r2SCAN on HSE06 geometries gives substitutional Cl on the O site complexed with substitutional La on the Al site in alpha-Al2O3 (charge 0, spin 1/2, about C1 symmetry, nucleus: Cl with 3 Al at 2.13 to 2.25 Å and 1 La at 2.61 Å, part of the defect, 2.61 Å from the atom with the most spin) (remark: this charge is never the stable one; the sign means little, as η is near 1) a CQ(³⁵Cl) of 16.2 MHz.

PBEsol on HSE06 geometries predicts that substitutional B on the Si site complexed with an O antisite on the N site in sinoite (Si2N2O) (charge +1, spin 1/2, about C1 symmetry, nucleus: Si with 1 O at 1.60 Å and 3 N at 1.69 to 1.82 Å, 1.82 Å from the atom with the most spin) has a net spin within the atom's Voronoi cell of -0.002 electrons.

r2SCAN ΔSCF on r2SCAN+rVV10 geometries gives an N atom (in C2H6N; bonded to 2 C, and to Si of the surface) of reacted Ti(NMe2)4 (split into C6H18FN3Ti (with F from the slab, with no bond to the surface) and C2H6N (on Si)) on F-terminated Si(100)-(2×1) (one F per dimer atom) (coverage = 0.85/nm2) (remark: not checked against measurements; other products may be lower) a N 1s XPS chemical shift vs. N bonded to 2 C and Ti in gas-phase Ti[N(CH3)2]4 of 1.37 eV, an initial-state part of the N 1s shift (relative to N bonded to 2 C and Ti in gaseous Ti(NMe2)4) of 2.67 eV and a final-state (screening) part of the N 1s shift (relative to N bonded to 2 C and Ti in gaseous Ti(NMe2)4) of -1.30 eV.

ωB97M-V/SMD//B3LYP-D4 predicts that the second transition state for aqueous OH⁻ cleaving the Si-Si bond of the Si model cluster SiH(SiH3)2-SiH3 (3 further explicit waters, etchant at 1 mol/L, associative path; at this point: Si-Si breaks) has an IAO net charge q(Si) of the central atom of 0.49 e and an IAO-derived partial atomic charge on the Si being displaced of -0.02 e.